DFT results

With linear response in r2SCAN, we obtain for lanthanum iridium iodide (La$_4$Ir$_2$I$_3$) (space group P$\bar{3}$m1) an e-ph coupling parameter λ from the r²SCAN meta-GGA of 0.56.
With full matrix elements in PBEsol, on HSE06's bands, we obtain for magnesium cadmium selenide (MgCdSe$_2$) (space group Pna2$_1$) (carriers: electrons) an electron mobility μ$_e$ (full matrix elements) of 340 cm2/V·s.
With HSE, we obtain for alumotantite (aluminum tantalate) a computed minimum direct band gap of 5.05 eV.
Calculations on SrTi(BO$_3$)$_2$ (space group R$\bar{3}$) with r²SCAN yield a shear modulus μ of 54 GPa and a Young's modulus of 141 GPa.
With HSE, we obtain for silver scandium selenide (AgScSe$_2$) (space group P2$_1$2$_1$2$_1$) a formation energy per atom of -1.27 eV atom⁻¹.
With r2SCAN+rVV10, we obtain for copper nickel sulfide (CuNiS$_2$) (space group P3m1) a V/N of 15.2 A^3/atom.
With linear response in r2SCAN, we obtain for Zr$_6$ON$_5$ (space group C2/m) an electron-phonon coupling constant λ of 1.04.
With r2SCAN+U, we obtain for NaYMnWO6 (space group P21) a B$_0$ of 134 GPa.
With isotropic Eliashberg theory in PBEsol, we obtain for palladium gold arsenide (Pd$_7$AuAs$_2$) (space group I4/mmm) a superconducting transition temperature from isotropic Eliashberg theory of 0.0 K.
With a fit to the RPA's screening (on r2SCAN's bands), we obtain for Lu6UO12 (space group R-3) a range-separation parameter of 1.45 Å⁻¹.
With r²SCAN, we obtain for DyNbO4 (space group I41/a) a D$_{calc}$ of 7.18 g/cm3 and an E$_{hull}$ (compound itself excluded from the hull) of -115 meV atom⁻¹.
With r2SCAN+U, we obtain for the (1 0 0) facet of potassium molybdenum fluoride (K$_2$MoF$_5$) (space group C2/c) an E$_{vac}$ − E$_{VBM}$ of 4.32 eV.
With r2SCAN+rVV10, we obtain for Na$_5$AsS$_4$Br$_2$(1 1 0) (space group Amm2) a surface energy per unit area of 0.35 J/m².
With HSE06, of the electrons alone, at long wavelengths, we obtain for barium calcium zirconium oxide (BaCaZr$_2$O$_6$) (space group I4mm) a refractive index anisotropy (Δn) of 0.013 and an index of refraction of 1.997.
With r²SCAN, we obtain for hafnium tantalum carbide (Hf$_3$TaC$_4$) (space group R$\bar{3}$m) a shear modulus μ of 213 GPa and a Young's modulus of 504 GPa.
With r²SCAN, we obtain for nickel palladium silicide (Ni$_2$PdSi$_4$) (space group R$\bar{3}$m) a magnetic moment of 0.00 μB/atom.
With r²SCAN, we obtain for scandium gallium sulfide (Sc$_4$GaS$_3$) (space group I4/mmm) an electron-phonon resistivity at 300 K of 23.8 micro-ohm cm.
With r²SCAN, we obtain for the (1 0 0) facet of calcium palladium silicide (CaPd$_3$Si$_2$) (space group C2/m) a surface energy per unit area of 1.20 J/m².
Experiment gives CeO2 (Fm-3m) a thermal conductivity of 12.1 W/(m K) (typical insulator ceramic). With GGA-PBEsol, we obtain for ceria (CeO2) (space group Fm-3m) (temperature: 300) a maximum directional κ$_{lat}$ at T = 300 K from the phonon BTE with PBEsol force constants of 15.25 W/(m·K), an average lattice thermal conductivity of the isotopically pure crystal at 300 K (BTE, PBEsol) of 15.27 W/(m·K), a four-phonon scattering fraction for heat-carrying phonons at 300 K (BTE, PBEsol) of 4.0 %, a phonon mean free path at 50% cumulative lattice thermal conductivity at 300 K (BTE, PBEsol) of 12.7 nm, a lattice thermal conductivity along the a axis at 300 K from the Boltzmann transport equation with the PBEsol functional of 15.25 W/(m·K) and a κ$_L$ along b at 300 K (BTE, PBEsol) of 15.25 W/(m·K).
With r2SCAN+rVV10, we obtain for SbNS$_2$F$_6$(3 1 $\bar{1}$) (space group C2/m) a surface energy per unit area of 0.20 J/m².
Calculations on melilite-type Ba$_2$MgGe$_2$O$_7$ (gap: HSE06, wavelength: 589, thickness: 500) with r2SCAN with independent particles and HSE06's gap, at long wavelengths yield a static refractive index in the independent-particle approximation of 1.71 and a long-wavelength birefringence in the independent-particle approximation of 0.036.
Calculations on Ni3RhGa4 (space group R3) with G0W0@r2SCAN yield a G0W0 electron lifetime at 2 eV of 8.8 fs, an electron IMFP at 2 eV (G0W0) of 4.0 nm, an electron IMFP at 5 eV (G0W0) of 2.3 nm, a G0W0 quasiparticle lifetime of holes 2 eV below the Fermi level of 2.9 fs and a G0W0 hole inelastic mean free path at 2 eV of 0.3 nm.
Calculations on CaLaCrTiO$_6$ (space group Pc) with r2SCAN+U yield a formation energy per atom of -3.33 eV atom⁻¹.
Calculations on the Mg-In compound Mg$_7$In$_5$ (space group Cmmm) (spin-orbit: if heavy) with r2SCAN with the coupling to phonons yield an electronic heat capacity coefficient calculated with r2SCAN, after any correction for spin-orbit interaction of 14.28 mJ/(mol K²).